Calculations on O8 Pb3 Sr1 Ti1 V1 (space group Amm2) with PET-OMat-S (machine-learned potential) yield a highest Γ-point phonon frequency of the simulation cell of 741.3 cm⁻¹.
With PET-MAD-S 1.6 (machine-learned potential), we obtain for the Nb1 Pd1 (110) surface (space group P4/mmm) (9.8 Å film) a specific surface energy of 2.53 J/m2.
Calculations on SrSb2 (space group P21/m) with PBEsol yield an enthalpy of formation of -0.70 eV atom⁻¹.
Calculations on In1 Pd4 Sc2 Y1 (space group R-3m) with MS-PBEl yield a N(E) within ~0.4 eV of E_F of 0.565 states/eV per atom.
Calculations on a substitutional carbon impurity at the nitrogen site (CN) (site 2 of 2) in Al3 As1 N1 P1 (space group P1) (1 in 4) with r2SCAN yield a cell parameter a of 3.595 Å, a cell length b of 6.095 Å, a c lattice constant of 9.650 Å, an avg. dopant–NN distance (4 neighbors) of 2.008 Å and a relative change in mean atomic volume of 0.017 %.
With r2SCAN, we obtain for a substitutional arsenic impurity at the germanium site (AsGe) in tungsten digermanide (space group I4/mmm) (1 in 18) a substitutional energy of 0.28 eV.
Calculations on a substitutional zinc impurity at the indium site (ZnIn) in In1 Pt1 Rh2 (space group P4/mmm) (1 in 8) with HSE06 yield a substitutional energy of 0.42 eV.
With HSE12s, we obtain for a neutral vacant magnesium site (VMg) (site 1 of 2) in La4 Mg3 (space group Cmmm) (28-atom cell) a N(E) within ~0.4 eV of E_F of 1.141 states/eV per atom.
With OFR2, we obtain for a neutral oxygen interstitial defect (O_{i}) in ordered Sc0.25Al0.75N (space group Amm2) (64-atom cell, from the pure elements) (remark: doubtful: it includes the strain energy of another functional's geometry) a formation energy of 0.01 eV.
Calculations on the (010) surface of LaYNiCu (space group Amm2) (5.6 Å film) with LDA yield an E_vac − E_F of 3.56 eV.
Calculations on a neutral native nitrogen interstitial (N_{i}) in Al1 N2 W1 (space group P3m1) (32-atom cell) with r2SCAN+SOC yield a N(E) within ~0.4 eV of E_F of 0.183 states/eV per atom.
Calculations on the Hg1 Te3 Zn2 (010) surface (space group Cc) (6.6 Å film) with HSEsol (remark: doubtful: it includes the strain energy of another functional's geometry) yield a specific surface energy of 0.28 J/m2.